Simulation summary

monoclinic HfO2, oxygen self-interstitial (O_i), net magnetization 0 μB (q = +2), 1 μB (q = +1) / DD-r²SCAN + one-dimensional multiphonon theory with HSE06 coupling (remark: a lower electronic state was found; the host also self-traps holes; such values missed their lab check badly, and real capture can be far faster) / direct MPE hole capture cross section at 300 K (initial charge +1): 1.2e-18 cm²
AlNi [Pm-3m], [001] step on the (110) surface, one-layer step without reconstruction, taken from a (430) vicinal with 14.2 Å terraces, most stable PBEsol edge at the centre of the chemical potential window, lowest coordination at Al (CN 8), 0.5 more Al per period along the step than bulk and terraces account for / LDA on rescaled PBEsol geometries (remark: the same calculation in r2SCAN+rVV10 missed its lab check) / formation energy per step period at the center of the chemical potential range bounded by the pure elements: 265 meV / step energy per unit length at chemical potentials midway between the pure-element limits: 93.5 meV/Å / step formation energy per period in the Ni-rich limit (μ_Ni of pure Ni): 620 meV / step formation energy per period in the Al-rich limit (μ_Al of pure Al): -90 meV
aqueous-phase ligand substitution step [Sn(OH)6]²⁻ + H4SiO4 ⇄ [Sn(H3SiO4)(OH)5]²⁻ + H2O, ligand, in any protonation state: silicate / DLPNO-CCSD(T)/CBS//B3LYP-D4 plus ωB97M-V/SMD solvation with no outer waters (remark: not checked against measurements, and ωB97M-V/SMD's mean absolute error on binding constants is 8.1 log units) / log_10 K (25 °C): 5.9
Ru [P63/mmc], freestanding 0.7 nm (10-10) film, 6-layer slab, Ru-terminated on both sides with an as-cut outer interlayer spacing of 0.78 Å, ordered H adlayer on the top surface at 8.7 atoms/nm² / DFT (r2SCAN) (remark: not checked against measurements; magnetic here, unlike the bulk, perhaps spuriously) / energy of adsorption per hydrogen atom from 1/2 H2, negative when bound, neglecting zero-point vibrations: -0.67 eV
surface step CoCl2* + SiCl3* → CoCl* + SiCl4* on the Co/Si-terminated (100) face of CoSi / rev-vdW-DF2 / TS Co···Cl distance (bond cleavage): 3.12 Å / transition-state Cl–Si distance for the bond being formed: 2.57 Å / ν‡ (magnitude of the imaginary frequency, fixed slab): 37 cm^-1 / net adsorbate charge at the transition state from Bader analysis: -1.11 e / zero-point energy correction to the forward activation energy: -0.02 eV
reaction Mo(acac)3(g) + 0.4688 AlH3(N(CH3)3)(g) → Mo(s) + 0.4688 AlH3(g) + 51/16 CH2CCHCCH(g) + 0.4688 HCN(g) + 6 H2O(g), acac: acetylacetonate / RPBE//rev-vdW-DF2 (remark: this method missed its lab check, putting depositions too far uphill) / reaction energy without zero-point or thermal corrections: 12.96 eV / thermodynamic driving force as ΔG of reaction at 200 °C, each gas at 1 bar: 5.08 eV / thermodynamic driving force as ΔG of reaction at 300 °C, each gas at 1 bar: 3.59 eV / thermodynamic driving force as ΔG of reaction at 400 °C, each gas at 1 bar: 2.12 eV
a-InGaZnO4, Ga atom (bonded to 4 O; 3.81 Å from the defect) at an O vacancy (charge 0; the missing O was bonded to 2 Ga and 1 Zn; nearest metals Ga at 2.3 Å, Zn at 2.7 Å, Ga at 3.1 Å, Ga at 3.2 Å and Zn at 3.5 Å) / DFT (r2SCAN) (remark: not checked against measurements; a learned potential made the glass; includes a lasting rearrangement of the glass; with the core hole its sign may differ) / initial-state gallium 1s core-electron binding energy minus its mean value in the film without defects: 0.52 eV / initial-state contribution to the Ga 1s binding energy shift, referenced to the same atom with no defect present: 0.13 eV
bare Si0.5Ge0.5(100), with buckled dimers (p(2×2)), etch step (*Ge)2(*SiBr)GeBr → (*Ge)2GeBr2 + *Si (Br moving from its neighbour; once the site has reacted with 1 Br2), 1.22 nm² surface cell / HSE06-D3(BJ)//r²SCAN+rVV10 (remark: not checked against measurements; one random arrangement of the alloy; other bonds change too; the product isn't quite the equation's) / reaction energy: 0.35 eV
the gas-phase dissociative ionization e⁻ + RuOBr2 → RuOBr⁺ + Br + 2 e⁻ / ωB97M-V//ωB97X-D3(BJ) (remark: not checked against measurements; a ground state's spin is unsure) / thermochemical threshold at 0 K: 11.85 eV
the reaction RhCl(CO)2* + O* → RhCl(CO)* + CO2* on Rh(111) / rev-vdW-DF2 (remark: this method puts whole depositions too far uphill) / ΔrE for separately adsorbed species: 0.55 eV
amorphous Ta2O5 with 4.7 OH per nm², reaction Ru(tmm)(CO)3 → Ru(tmm)(CO)2* + CO (Ru(tmm)(CO)3 = tricarbonyl(trimethylenemethane)ruthenium) at a full inhibitor layer of (dimethylamino)trimethylsilane (bound by SiMe3(NMe2) + H* → SiC3H9* + C2H7N; 3.9 per nm²), less one molecule per cell,, 1.27 nm² cell / ωB97M-V//r²SCAN+rVV10 (remark: not checked against measurements; one patch of a glass that a learned potential made; the slab has a lower form) / energy of the transition state with respect to the separated reactants: 1.35 eV / ETS − EIS, with the adsorbed state as initial state (IS): 1.87 eV / inhibitor-induced shift in transition-state energy (inhibited minus uninhibited surface, each at its best site): 0.71 eV / ΔE_rxn (separated reactants → adsorbed products): 0.99 eV / reaction energy including product desorption, relative to the separated reactants: 1.00 eV
amorphous Al2O3/monolayer MoS2 stack, Al atom (bonded to 4 O at 1.70 to 1.81 Å; 2.0 Å into the amorphous Al2O3 from the interface) in a stack / PBEsol ΔSCF on HSE06+D3(BJ) geometries (remark: atoms' shifts narrowly missed their lab check; one small model of the interface; the frozen core made Al's shifts 12% off in test molecules) / Al 2p chemical shift from the average binding energy in the bulk-like region of the amorphous Al2O3: -0.75 eV / initial-state shift ΔEB of the Al 2p level relative to its mean in the interior of the amorphous Al2O3: -0.69 eV / final-state (relaxation) component of the Al 2p chemical shift referenced to the mean peak position inside the amorphous Al2O3: -0.06 eV
N on O's site in amorphous In-Ga oxide (In:Ga = 3:1), Fermi level at the conduction band minimum, against ½N2 and ½O2 / HSE06 (relaxed in HSE06) (remark: a learned potential made the glass; not checked against measurements, and a related check on crystals missed) / standard deviation of the site-dependent formation energy for the charge state q = +1: 0.37 eV / standard deviation of the site-dependent formation energy for the charge state q = 0: 0.18 eV / standard deviation of the site-dependent formation energy for the charge state q = -1: 0.33 eV
bare α-Al2O3(0001), ordered monolayer of the sulfonic acid C8H18O3S (R-SO3H → RSO3* + H*, R = octyl, H* on a surface anion), 5.11 molecules per nm², 1 per cell / BEEF-vdW on rev-vdW-DF2 geometries (remark: not checked against measurements) / ΔE_rxn per molecule (vs uncoated surface + gas, negative if favourable): -2.34 eV
a-InGaZnO (In:Ga:Zn = 4:2:3) with one O atom replaced by N / hybrid DFT (HSE06) (remark: a learned potential made the glass; not checked against measurements, and a related check on crystals missed; a single hole may be bound too weakly) / standard deviation over sites of the effective correlation energy U: 0.50 eV
a stack of amorphous HfO2 on amorphous SiO2, interface 1 / HISS (remark: one small model of the interface; the same calculation in HSE06 missed its lab check) / ΔEV, EV(a-HfO2) − EV(a-SiO2): 0.94 eV / conduction band step going from amorphous HfO2 up to amorphous SiO2: 1.25 eV
reaction dmap* + H2O* → Hdmap* + OH* on Cu(111), Hdmap: 1-dimethylamino-2-propanol, dmap: 1-dimethylamino-2-propoxide / harmonic transition-state theory on RPBE//rev-vdW-DF2 / base-10 logarithm of the per-site forward rate constant in s⁻¹ at 200 °C and unit coverages: 9.3 / base-10 logarithm of the per-site forward rate constant in s⁻¹ at 300 °C and unit coverages: 9.6 / base-10 logarithm of the per-site forward rate constant in s⁻¹ at 400 °C and unit coverages: 9.7 / log10 kb (s⁻¹ per site, unit coverages) at 300 °C: 11.7
polar orthorhombic (Pca21) HfO2 with Sr on 3.12% of the cation sites and compensating vacancies on 1.56% of the O sites, (111) thin film under +2% epitaxial strain, equal biaxial, one Hf31SrO63 SQS supercell, single-domain, Cartesian 1 along the longest lattice vector of the polar cell, 3 along +P with fluorite as the zero of polarization / DFT (PBEsol) (remark: not checked against measurements) / C11: 295 GPa / C22: 358 GPa / C33: 359 GPa / C23: 111 GPa / C13: 84 GPa / C12: 109 GPa
non-crystalline In–Ga–Zn oxide with [In]:[Ga]:[Zn] = 1:2:1, Zn atom (neighbours O at 1.96, 2.00 and 2.00 Å; H at 1.64 Å; nearest metal Zn at 2.89 Å; 1.64 Å from the defect) at an O vacancy holding two H (charge 0; as two H on metals; the missing O was bonded to 1 Ga and 3 Zn; nearest metals Zn at 1.7 Å, Zn at 1.9 Å, Zn at 1.9 Å, Ga at 2.4 Å and In at 3.5 Å) / DFT (r2SCAN) (remark: not checked against measurements; a learned potential made the glass; includes a lasting rearrangement of the glass; with the core hole its sign may differ) / initial-state zinc 1s core-electron binding energy minus its mean value in the film without defects: 0.89 eV / initial-state contribution to the Zn 1s binding energy shift, referenced to the same atom with no defect present: 1.13 eV
monoclinic O2Zr, zirconium self-interstitial (Zr_i), charge -1, spin 1/2, about C1 symmetry, nucleus: Zr with 7 O at 2.04 to 2.34 Å, 4.19 Å from the atom with the most spin / r²SCAN on HSE06 geometries / site spin magnetisation (Voronoi-cell integration): -0.046 electrons
AsH3/Pt(111), clean surface, coverage 0.94 per nm², reacted: split into As (on Pt) and 3 × H (on Pt), 3 As-H bonds opened / r²SCAN+rVV10 (remark: this method missed its lab check; other products may be lower) / ΔE_ads, reactive, from the gas phase (exothermic < 0): -4.17 eV
elementary step CH3C* → CH3* + C* on Al3Sc(111) with mixed Al/Sc termination / rev-vdW-DF2 / length of the breaking C-C bond at the TS: 2.17 Å / ν‡ (magnitude of the imaginary frequency, fixed slab): 508 cm^-1 / net adsorbate charge at the transition state from Bader analysis: -2.50 e / zero-point energy correction to the forward activation energy: -0.09 eV
cadmium-doped o-HfO2 (Pbcn), dopant content 3.12% of cation sites, compensating oxygen-vacancy content 1.56% of oxygen sites, fully relaxed, single Hf31CdO63 SQS / DFT (r2SCAN) (remark: not checked against measurements) / relative energy (polar Pca2_1 phase = 0): 41.2 meV per formula unit
a-TiO2 with a surface OH coverage of 4.1 per nm², (benzene)(1,3-cyclohexadiene)ruthenium adsorbed, 10 Pa gas pressure, 1.46 nm² cell / transition-state theory on rev-vdW-DF2//r²SCAN+rVV10 (remark: not checked against measurements; one patch of a glass that a learned potential made) / log10 of the equilibrium fractional coverage of the molecular (non-dissociated) precursor state at 250 °C, ignoring its reactions: -5.6